| Compound | Space group | Case | Theory | Result |
|---|---|---|---|---|
| PdAlO2 | R-3m | - | rVV10 | cell volume per atom 10.8 Å^3/atom |
| Ti₃Ir | Fm-3m, no. 225 | - | MACE-MPA-0 (machine-learned potential) | polycrystalline shear modulus in the Voigt-Reuss-Hill approximation 44.81 GPa; Hill-averaged Young's modulus 124.4 GPa; c11 293.1 GPa; c12 131.1 GPa; c44 29.47 GPa; Poisson's ratio (Hill) 0.388 |
| TiNb₃Al₄ | Pm, no. 6 | - | PET-OMAD-S (machine-learned potential) | K0 132 GPa |
| Cs₂AuScH₆ | Cm, no. 8 | - | DFT (r2SCAN) | frequency of the lowest Γ-point optical mode (negative values denote imaginary frequencies) 36.26 cm⁻¹; mean clamped-ion dielectric constant 3.193; mean long-wavelength refractive index 1.787 |
| Ba3HfZrTiO9 | P3m1 | -1% biaxial strain in the (0001) plane | DFT (PBEsol) | cell volume per atom 13.6 Å^3/atom |
| Ge₆SSeTe₄ | P3m1, no. 156 | under biaxial strain of -2% in the (0001) plane | r2SCAN+rVV10 | a 3.987 Å; lattice constant c 21.75 Å; crystal density 5.864 g/cc; mean NN distance 2.707 Å; min. Te–1NN distance 2.760 Å; longest Te bond length in the first coordination shell 2.765 Å |
| BaSrAuSb | F-43m, no. 216 | - | DFT (PBEsol) | electron band mass 0.14 mₑ |
| Ba₂Rh₂Al | R-3m, no. 166 | - | SevenNet-0 (machine-learned potential) | cell volume per atom 34.8 Å^3/atom |
| In₄Al₃P₄Bi₃ | R3m, no. 160 | - | PET-MAD-S 1.6 (machine-learned potential) | cell volume per atom 28.2 Å^3/atom |
| Rb₂ZnSiTe₄ | I-42m, no. 121 | - | PET-OMAD-S (machine-learned potential) | cell volume per atom 32.4 Å^3/atom |
| Bi2O2Te | I4/mmm | - | AM05+SOC | electronic density of states near the Fermi level (within about 0.2 eV) 0.087 states/eV per atom |
| Si₃GeC₆ | Cm, no. 8 | under biaxial strain of +0.75% in the (100) plane | hybrid DFT (HSE06) | longest C bond length in the first coordination shell 1.931 Å; ε⊥ (normal to the (100) plane) -0.306 % |
| La₂S₂Se | Immm, no. 71 | - | hybrid DFT (HSE06) | computed minimum direct band gap 3.115 eV |
| Sn₃Si₅ | Cm, no. 8 | - | revM06 | computed Eg 1.72 eV |
| CsRbO₂ | C222₁, no. 20 | - | MACE-MPA-0 (machine-learned potential) | K0 21 GPa |
| CaMoAsO6 | P312 | - | DFT (r2SCAN) | largest single-site spin moment (m_max) 0.589 μB |